Simulation summary

MgAlVO$_4$ in P4$_1$, element: Li; r²SCAN+U; largest strain on filling it with Li 0.8 %; mean voltage of filling it with Li 1.21 V; capacity on filling it with Li 155 mAh/g
NaMoO$_3$ in P$\bar{1}$, element: Li; r²SCAN+U; largest strain on filling it with Li 5.4 %; mean voltage of filling it with Li 2.11 V; capacity on filling it with Li 79 mAh/g
wolframite-type MnMoO4 in P2/c; r²SCAN+U; largest strain on filling it with Li 13.4 %
Mn2FeNbO6 in R3, element: Li; r²SCAN+U; largest strain on filling it with Li 4.5 %; mean voltage of filling it with Li 1.66 V; capacity on filling it with Li 74 mAh/g